[HSE06] BaZr(AsO4)2 (C2/m): calculated minimum direct energy gap = 5.74 eV, calculated fundamental gap including spin–orbit effects = 5.74 eV
[r2SCAN] (101)-oriented SrPrCuSe3 surface (Pnma): specific surface energy = 0.51 J m-2